Calculated properties

## α-PbO2-structured TiO2 with 1 Ti replaced by Al and 1 O replaced by Cl in a cell of 16 formula units, most stable configuration found, fully relaxed cell
r2SCAN+rVV10 results
remark: this method missed its lab check; the rutile cell can't hold a distortion that may lower it; these methods wrongly put other TiO2 phases below rutile; the α-PbO2-type cell's phonons weren't tested
energy relative to the rutile phase: -2.4 meV per formula unit

## H3PO4-assisted hydrolysis of the Si–N bond in the silicon nitride cluster model Si(NH2)(OH)2-N(SiH3)2 in aqueous solution, microsolvated by 3 extra waters, 1 mol/L etchant, associative route
LC-ωPBE-D3(BJ)/SMD//B3LYP-D4 results
remark: this method missed its lab check; ωB97M-V's Si-N barriers are far below those from measured etch rates
Gibbs energy barrier at 25 °C (largest rise from the reactants or any minimum reached first): 25.6 kJ/mol
log10 of the Eyring rate per bond in s⁻¹ (25 °C, 1 mol/L of etchant): 8.3

## YPd2Sn in Fm-3m
RPBE + Boltzmann transport with electron-phonon scattering results
remark: the same calculation in r2SCAN missed its lab check; the lattice has imaginary phonons at 295 K in one or more functionals
phonon-limited resistivity at 295 K: 85.3 μΩ cm
electron mean free path at 295 K, as ρλ over the phonon-limited resistivity: 1.66 nm

## monoclinic Ga2O3, technetium substitutional on gallium, in its lowest form at each charge
r²SCAN results
remark: not checked against measurements
relaxation volume (charge 0): 5.0 Å³

## amorphous oxide of In and Ga in the atomic ratio 2:1, In atom (neighbours O at 2.09, 2.12, 2.16, 2.23 and 2.24 Å; nearest metal Ga at 3.16 Å; 4.3 Å from the defect) at an O vacancy (charge +1; the missing O was bonded to 1 In and 2 Ga; nearest metals Ga at 1.8 Å, Ga at 2.1 Å, In at 2.3 Å, In at 3.1 Å and In at 3.5 Å)
LAK on r2SCAN geometries results
remark: not checked against measurements; a learned potential made the glass; it may ionize in a larger cell; the isotropic part lacks core polarization; this form is never the stable one in HSE06
isotropic ¹¹⁵In hyperfine coupling: 78.0 MHz
principal ¹¹⁵In hyperfine value (smallest in size): 77.0 MHz
principal ¹¹⁵In hyperfine value (middle in size): 78.0 MHz
principal ¹¹⁵In hyperfine value (largest in size): 80.0 MHz

## surface step Si2H6* + Cl* ⟶ SiH3SiH2* + HCl* on tetragonal MoSi2(112) terminated by Si
optB88-vdW//rev-vdW-DF2 results
remark: not checked against measurements
reaction energy (each species adsorbed separately): 0.66 eV

## pair of neutral Se and Cd atoms in vacuum, lowest-energy electronic solution found, vs. two non-interacting atoms
scalar-relativistic PBE0 results
remark: not checked against measurements
interaction energy (2.2 Å apart): -0.739 eV
interaction energy (2.4 Å apart): -0.905 eV

## polar o-phase (Pca21) ZrO2(001) capacitor with SrO-terminated SrVO3(001) top and bottom electrodes shorted together, 8 cation planes thick, cubic perovskite SrVO3 strained to fit the film, abrupt single-domain model, polarization counted from cubic fluorite, planes counted from the interface that the polarization points away from
r2SCAN+rVV10 results
remark: not checked against measurements; the electrode is strained by up to 6.3%
mean cation Bader charge in cation plane 1: 2.62 e
mean cation Bader charge in cation plane 2: 2.68 e
mean cation Bader charge in cation plane 3: 2.68 e
mean cation Bader charge in cation plane 4: 2.68 e
mean cation Bader charge in cation plane 5: 2.68 e
mean cation Bader charge in cation plane 6: 2.68 e

## diamond (C), point defect Zn(i), q = -1, 1 unpaired spin
r2SCAN + T-matrix results
remark: not checked against measurements; leaves out scattering by the defect's spin or reorientation
resonant phonon-scattering frequency: 6.9 THz

## C-type Sc2O3, point defect Na(i)
r²SCAN results
remark: this charge state isn't settled
distance from the Na atom to its nearest neighbour, O (charge -1): 2.18 Å

## Pd in place of one Ru atom 4.2 Å below the Ru(0001) surface
RPBE on rescaled rev-vdW-DF2 geometries results
remark: the same calculation in rev-vdW-DF2 missed its lab check on pure metals
substitution energy (Pd taken from solid Pd, Ru returned to solid Ru): 0.47 eV

## a free-standing (110) film of 3 cation layers cut from monoclinic (P21/c) Hf0.5Zr0.5O2, Hf and Zr in alternate planes, bare
r2SCAN+rVV10 results
remark: not checked against measurements; it may have no barrier to the lower form; only metastable
spacing between cation layers 1 and 2 (counted from the face with the higher vacuum level): 1.423 Å
spacing between cation layers 2 and 3 (counted from the face with the higher vacuum level): 2.006 Å

## TiN(111) surface with a full O monolayer at bulk-continuation N sites, one in three O present as O-H, reaction O-H* + HfI4 → O-HfI3* + HI, 0.93 nm² slab cell, gas phase at 10 Pa
transition-state theory on rev-vdW-DF2//r2SCAN+rVV10 results
remark: this method missed its lab check on sticking probabilities
Arrhenius activation energy of the reaction from the adsorbed state (250 °C): 0.52 eV
log10 of the rate constant of the reaction from the adsorbed state in s⁻¹ (250 °C): 7.3
log10 of the reverse rate constant in s⁻¹ (250 °C): 7.9
log10 of the reaction probability per collision (250 °C): -0.3

## MoF6 on the unhydroxylated, clean rutile SnO2(110) slab, coverage 0.78 per nm², reacted: split into MoF5 (on O and Sn) and F (on Sn), 1 Mo-F bond opened
rev-vdW-DF2//r2SCAN+rVV10 results
remark: not checked against measurements; depends on the slab's thickness; other products may be lower
reactive adsorption energy from the gas (negative if exothermic): -1.85 eV

## the reaction SiHF* → SiF* + H* on Si-terminated NbSi2(10-12)
harmonic transition-state theory on optB88-vdW//rev-vdW-DF2 results
remark: the same calculation in rev-vdW-DF2 missed its lab check on barriers
log10 of the backward rate constant in s⁻¹ (300 °C, per site at unit coverages): 9.1

## α-cristobalite SiO2(101) with a surface Si–CH3 density of 4.9 nm⁻², O atom (in CO2; bonded to C, and to Si of the surface) of reacted CO2 (turned into C2H3O2 (with CH3 from the slab, on Si)), areal coverage of 0.61 per square nanometer
HSE06 ΔSCF on r2SCAN+rVV10 geometries results
remark: not checked against measurements; other products may be lower
core-level O 1s binding-energy shift (relative to O bonded to C in gaseous CO2): -3.48 eV

## gaseous ScH3⁺, doublet, rearranged, cation of: scandium trihydride
ωB97X-D3(BJ) results
harmonic wavenumber (mode 1 of 6 in ascending order): 225 cm-1
harmonic wavenumber (mode 2 of 6 in ascending order): 345 cm-1
harmonic wavenumber (mode 3 of 6 in ascending order): 531 cm-1
harmonic wavenumber (mode 4 of 6 in ascending order): 892 cm-1
harmonic wavenumber (mode 5 of 6 in ascending order): 1696 cm-1
harmonic wavenumber (mode 6 of 6 in ascending order): 4105 cm-1

## the gas-phase dissociative ionization e⁻ + HfH3 → HfH2 + H⁺ + 2 e⁻
PBE0-D3(BJ)//ωB97X-D3(BJ) results
remark: not checked against measurements
thermochemical threshold energy at 0 K: 16.75 eV

## unsupported 6-cation-layer (100) slab cleaved from ferroelectric o-HfO2 (Pca21), biaxially strained by +3%, bare surfaces, polar axis [001]
r2SCAN+rVV10 results
remark: the same calculation in HSE06 missed its lab check; it may have no barrier to the lower form; only metastable; the k-mesh can miss a band edge
ionisation energy (from the bulk band edge, mean of both faces): 7.74 eV

## clean C54-TiSi2(001) surface, reaction Hf(NMe2)4 → C8H23HfN4* + H* (by C-H scission; Hf(NMe2)4 = tetrakis(dimethylamido)hafnium) at a full inhibitor layer of acetylacetone (enol) (bound by Hacac → C5H7O2* + H*; 2.6 per nm²), 1.57 nm² slab cell, gas phase at 10 Pa
transition-state theory on optB88-vdW//r2SCAN+rVV10 results
remark: not checked against measurements; the slab has a lower form; with estimated vibrations
Arrhenius activation energy of the reaction from the adsorbed state (250 °C): 1.72 eV
log10 of the rate constant of the reaction from the adsorbed state in s⁻¹ (250 °C): -8.5
log10 of the reaction probability per collision (250 °C): -20.3

## gas-phase dissociation WCp(CO)(NO)⁺ → W(CO)(NO)⁺ + Cp
ωB97M-V//ωB97X-D3(BJ) results
remark: not checked against measurements; the double hybrid and the other functionals disagree; a ground state's spin is unsure; spin-contaminated
dissociation energy at 0 K: 5.40 eV

## substitutional hydrogen on an oxygen site, H_O, in amorphous indium gallium zinc oxide (In:Ga:Zn = 4:1:1), Zn–H–In bridge in charge state 0, Zn–H 1.59 Å, H–In 1.86 Å, min. H···O separation 2.27 Å
r²SCAN results
remark: a learned potential made the glass
Bader charge of H: -0.35 e

## one Hf atom on defect-free freestanding single-layer 1H-WS2
rev-vdW-DF2 on r2SCAN+rVV10 geometries results
remark: the same calculation in r2SCAN+rVV10 missed its lab check
energy relative to the free atom (at the transition state for passing through): 1.23 eV

## H interstitial near the nitrided SiO2/4H-SiC interface on the polar faces, defect 1.1 Å deep in amorphous SiO2 from interface no. 1, nitridated SiO2 on the Si face of (0001) 4H-SiC, bonding to 1 C at net charge +2 and 1 Si at -1
r²SCAN results
remark: one site in one model; the same calculation in HSE06 missed its lab check
effective correlation energy U (charge 0): 0.32 eV